Computed values

MgTiCuPt in I-4m2, on the lattice of MgTiIrPt by r2SCAN => phonon-limited basal-plane resistivity at room temperature 28.54 micro-ohm cm, phonon-induced electrical resistivity in the c direction at room temperature 41.56 micro-ohm cm, electron-phonon coupling strength λ 0.372, mean free path of electrons at room temperature 4.398 nm
Mg4SnSe2Te3 in R3m, -1% biaxial strain in the (0001) plane by r2SCAN => a-axis length 4.087 Å, lattice constant c 51.63 Å, density 5.047 g/cc, mean distance to the closest neighbouring atom 2.891 Å, distance from tellurium to the closest atom in its first coordination shell 2.923 Å, largest Te–ligand distance in the first coordination shell 3.132 Å
Hg<sub>3</sub>MgNiRh in C2/m, #12, external pressure of 4 GPa by r2SCAN => a-axis length 5.766 Å, b 9.029 Å, lattice constant c 5.178 Å, density 11.36 g/cc, mean distance to the closest neighbouring atom 2.619 Å, distance from nickel to the closest atom in its first coordination shell 2.589 Å
F<sub>2</sub>MgSSr in P4mm, #99 by r2SCAN => lowest zone-centre optic mode frequency (negative when imaginary) 138.0 cm^-1, mean κ<sub>lat</sub> (T = 300 K) 7.929 W/m·K, κ<sub>L</sub> perpendicular to c at room temperature 8.538 W/m·K, c-axis phonon thermal conductivity κ<sub>ph</sub> at room temperature 6.711 W/m·K, average κ<sub>L</sub> at room temperature (isotopically pure) 7.979 W/m·K
Ca<sub>3</sub>S<sub>2</sub>Se in P-3m1, #164, (10-10) biaxial strain, ε = -3.6% by PBEsol => lowest zone-centre optic mode frequency (negative when imaginary) 119.5 cm^-1, mean κ<sub>lat</sub> (T = 300 K) 12.76 W/m·K, κ<sub>L</sub> perpendicular to c at room temperature 13.30 W/m·K, c-axis phonon thermal conductivity κ<sub>ph</sub> at room temperature 11.70 W/m·K, average κ<sub>L</sub> at room temperature (isotopically pure) 13.47 W/m·K
Ca<sub>4</sub>F<sub>4</sub>STe in C2/m, #12 by SevenNet-0 (machine-learned potential) => cell volume per atom 20 A^3/atom
Cu<sub>2</sub>GaInTe<sub>4</sub> in I-4, #82 by GAM => cell volume per atom 32 A^3/atom
Cu<sub>3</sub>O in P6<sub>3</sub>22, #182, using the Cu<sub>3</sub>N cell parameters by vdW-DF-C09 => D(E) averaged from about 0.2 eV below to about 0.2 eV above E<sub>F</sub> 0.188 states/eV per atom